Within B3LYP-D4/C-PCM with no outer waters, [Cu(C$_7$H$_6$N$_2$)(H$_2$O)$_5$]²⁺ dissolved in water (octahedral, doublet, ligand bound by 1 ring N, protonated at ring N; ligand, in any protonation state: benzimidazole) is found to have a maximum harmonic vibrational wavenumber of 3843 cm-1.